With r2SCAN meta-GGA, we obtain for polar orthorhombic (Pca21) ZrO2 with Sn on 6.25% of the cation sites ((111) film at -2% biaxial strain, one quasi-random Zr30Sn2O64 cell, uniform polarization reversal with oxygen crossing the cation planes, through Pbcm) (remark: the same calculation in r2SCAN+rVV10 missed its lab check; real films switch at far lower fields) a homogeneous-switching coercive field from the path's steepest slope, forward of 13.3 MV/cm and an intrinsic switching field from the maximum slope of the energy path, backward of 13.4 MV/cm.

Calculations on an Al–B defect pair (Al_Si–B_Si) in 4H-carborundum (4H polytype, charge -1, spin 1/2, on the hexagonal site of Si and the quasi-cubic site of Si, about Cs symmetry, nucleus: Si with 4 C at 1.86 to 1.89 Å, 1.86 Å from the atom with the most spin) with r²SCAN on HSE06 geometries yield a site spin magnetisation (Voronoi-cell integration) of 0.004 electrons.

With transition-state theory with Eckart tunneling on CCSD(T)//ωB97X-D3(BJ), we obtain for the exchange reaction MoF6(g) + GeH4(g) → MoHF5(g) + GeH3F(g) (remark: not checked against measurements; its basis overbinds saddles with such heavy atoms, so the barrier is probably too low) a log₁₀[k∞(100 °C)/(cm³ molec⁻¹ s⁻¹)] of -29.1, a log₁₀[k∞(200 °C)/(cm³ molec⁻¹ s⁻¹)] of -25.7, a log₁₀[k∞(300 °C)/(cm³ molec⁻¹ s⁻¹)] of -23.4 and a log₁₀[k∞(400 °C)/(cm³ molec⁻¹ s⁻¹)] of -21.8.

With dielectric-dependent range-separated hybrid r²SCAN, we obtain for Cl on N's site beside Cl on N's site in free-standing monolayer h-BN (remark: the same atoms are lower as another defect; the conduction band edge is a weakly bound state; an unsure charge correction; such values missed their lab check) a trap depth Ec − Et (2+/+) of 6.91 eV.

With rev-vdW-DF2, we obtain for a bilayer of α-In2Se3-type In2S3 (fourfold side up) on α-In2Se3-type In2S3 (fourfold side down) sliding from AbBcA BaCcB to AbBcA CbAaC stacking (under a vertical pressure of 1 GPa, sites lettered from the bottom, anions in capitals) (remark: not checked against measurements) a 2D elastic coefficient C11 for an individual layer of 78.2 N/m and a 2D elastic coefficient C12 for an individual layer of 28.0 N/m.

Calculations on an I atom (in H2ISi; bonded to Si; accepting 2 H bonds from O) of reacted SiH2I2 (split into H2ISi (on O) and I (on Ti)) on (001)-oriented anatase TiO2 after surface hydroxylation (4.7 × 10¹⁴ terminal OH groups/cm²) (areal coverage of 0.78 per square nanometer) with r²SCAN ΔSCF on r²SCAN+rVV10 geometries (remark: not checked against measurements; the real surface's full reconstruction is left out; other products may be lower) yield an I 3d5/2 binding energy shift relative to I bonded to Si in gas-phase SiH2I2 of -1.25 eV, an I 3d5/2 CLS in the initial-state approximation, relative to I bonded to Si in isolated SiH2I2 molecules of -0.08 eV and a final-state term of ΔBE(I 3d5/2) vs. gas-phase SiH2I2 (reference I bonded to Si) of -1.17 eV.

With LAK on r²SCAN geometries, we obtain for an O atom (bonded to 3 In; 2.69 Å from the defect) at interstitial H (charge -1; as H on metal; nearest metals Zn at 1.7 Å, In at 2.2 Å, In at 2.4 Å, Zn at 3.1 Å and In at 3.1 Å) in amorphous In-Zn mixed oxide with a molar In-to-Zn ratio of 5:1 (remark: such values missed their lab check; a learned potential made the glass; usually not the lowest form at this charge; includes a lasting rearrangement of the glass) a ¹⁷O NMR quadrupolar coupling parameter C_Q of 4.91 MHz.

Calculations on the reaction Al* + F* + SiBr4(g) → AlBr* + SiFBr3(g) at a top Al atom (originally bonded to 3 F and 3 O) on α-Al2O3(0001) slab with a fluorinated surface holding 10.2 F per nm² (1.37 nm² supercell with the surface rebuilt) with rev-vdW-DF2//r²SCAN+rVV10 (remark: not checked against measurements; the surface has many rebuilt forms, and lower ones may exist) yield a ligand uptake energy (negative = exothermic) of -0.50 eV.

Calculations on the reaction SiH3Cl* → SiH2Cl* + H* on Si-terminated CoSi2(111) precovered with 1.3 iPr-amd per nm² (1.49 nm² cell, iPr-amd: N,N'-diisopropylacetamidinate) with harmonic transition-state theory on rev-vdW-DF2 (remark: this method missed its lab check on clean surfaces' barriers; DFT didn't follow the whole path) yield a 200 °C forward rate constant, log10(k/s⁻¹) of 6.6, a 300 °C forward rate constant, log10(k/s⁻¹) of 7.5, a 400 °C forward rate constant, log10(k/s⁻¹) of 8.2 and a log10(k_rev/s⁻¹) at 300 °C, per site at unit coverages of 0.2.

With transition-state theory on RPBE//r²SCAN+rVV10, we obtain for the reaction H2 → H* + H* (dissociative adsorption) on bare wurtzite ZnO(10-10) (in-plane supercell area of 1.34 nm²) (remark: r2SCAN+rVV10 missed its lab check on barriers) a log10 of the reaction rate per free site (s⁻¹) from the gas phase at 1 Torr and 100 °C of 0.1, a log10 of the reaction rate per free site (s⁻¹) from the gas phase at 1 Torr and 200 °C of 0.8, a log10 of the reaction rate per free site (s⁻¹) from the gas phase at 1 Torr and 300 °C of 1.2 and a log10 of the reaction rate per free site (s⁻¹) from the gas phase at 1 Torr and 400 °C of 1.5.

Calculations on (11-25)/(11-25) symmetric tilt interface with common [1-100] axis between two grains of hcp Zr with RPBE (remark: not checked against measurements; the work of separation may be too high; may not be converged; may depend on the cell's size; the boundary is a wide layer) yield an ideal work of separation of 2.72 J m⁻².

With r2SCAN meta-GGA, we obtain for interphase-boundary diffusion of In along coincidence-matched Ru(0001)/Ti-terminated TiN(111) (16:13 supercell match, relative rotation 13.9°, with the strain (0.3% and 0.3%) applied to TiN) (remark: this method missed its lab check; an idealized interface) an Ea along [2-1-10], with any defect formation energy included of 3.80 eV, an Ea along [01-10], with any defect formation energy included of 3.80 eV, a change in diffusion activation energy from bulk to boundary (direction of lowest activation energy) of -0.97 eV and an activation enthalpy of s·δ·Dgb relative to volume diffusion, lowest-energy direction of -1.69 eV.

Calculations on BP (F-43m) with S on 3.12% of the P sites (1.3×10²¹ cm⁻³) (periodic array of neutral dopants, at the undoped r2SCAN lattice, no spin-orbit coupling) with TASK on r²SCAN geometries (remark: the same calculation in HSE06 missed its lab check) yield a Fermi level with the valence band maximum set to zero of 1.775 eV, an electron effective mass from the plasma frequency of 0.403 m_e and an unscreened plasma frequency of 2.14 eV.

Calculations on the aqueous oxidation of the Si-Ge bond of Si(GeH3)(OH)2-GeH3 (a cluster model of SiGe) by H2O2 (1 further explicit water, etchant at 1 mol/L, multistep oxidation) with LC-ωPBE-D3(BJ)/SMD//B3LYP-D4 (remark: this method missed its lab check) yield a relative Gibbs energy of the pre-reactive complex (25 °C, separated reactants as zero) of 25.9 kJ mol⁻¹, a Gibbs free energy of the first transition state (Si-O bond formation and 2 H transfers) relative to the separated reactants at 25 °C of 116.5 kJ mol⁻¹, a Gibbs energy of the addition intermediate at 25 °C measured from the isolated reactants of 83.4 kJ mol⁻¹, a Gibbs energy at 25 °C of the 2nd TS (forming bond Ge–O, breaking bonds Si–Ge and O–O, one hydrogen transfer) minus that of the separated reactants of 107.1 kJ mol⁻¹ and a Gibbs free energy of the product complex relative to the separated reactants at 25 °C of -448.6 kJ mol⁻¹.

With r²SCAN+rVV10, we obtain for a Si atom (bonded to 3 Cl and Si) of intact adsorbed Si2Cl6 on amorphous HfO2 surface with OH at an areal density of 6.7 nm⁻² (areal coverage of 0.84 per square nanometer) (remark: one small patch, and a learned potential made the glass; at best metastable, as a reacted form is lower) a shortest Si-Cl bond distance of 2.04 Å, a longest Si-Cl bond distance of 2.11 Å, a length of the Si–Si bond of 2.37 Å and a z − z(top heavy atom of the adsorbate-free surface) of 2.3 Å.

With RPBE-D3//r²SCAN+rVV10, we obtain for the Hacac(enol)/clean NiO(100) adsorption system (adsorbed as the whole molecule, 0.73 per square nanometre) (remark: not checked against measurements; no Hubbard U) an adsorption energy, defined as E(adsorbate/surface) − E(surface) − E(free adsorbate) of -0.93 eV.